DFT results

* Sr₃Ga₂Se₆ (I4/mmm): r²SCAN formation enthalpy -1.43 eV per atom
* Pd₄ZnAg₂ (Immm): HSE formation enthalpy -0.29 eV per atom
* CrNb2AlC3 (R3m): OFR2 (remark: doubtful: it includes the strain energy of another functional's geometry) formation enthalpy -0.29 eV per atom
* U₂Rh₂Ga (P4/mbm): HSE (remark: doubtful: it includes the strain energy of another functional's geometry) formation enthalpy -0.87 eV per atom
* PbOsF₆ (R3̄): HSE formation enthalpy -2.03 eV per atom
* Mo₂Co₃Ni₃ (P6̄m2): RPA@r2SCAN formation enthalpy 0.02 eV per atom
* Fe₇Ga₃ (C2/m): GGA-PBEsol formation enthalpy -0.13 eV per atom
* La₂Bi (I4/mmm): r²SCAN formation enthalpy -0.92 eV per atom
* Ta₅Al₂C₃ (R3̄m): PET-OMAD-S (machine-learned potential) formation enthalpy -0.61 eV per atom
* ZnAl₂S₂TeSe (P1): SevenNet-l3i5 (machine-learned potential) formation enthalpy -0.82 eV per atom
* Al4BP5 (R3m): HSE formation enthalpy -0.51 eV per atom
* PbBiAsS₅ (P1̄): AM05 (remark: doubtful: it includes the strain energy of another functional's geometry) formation enthalpy -0.17 eV per atom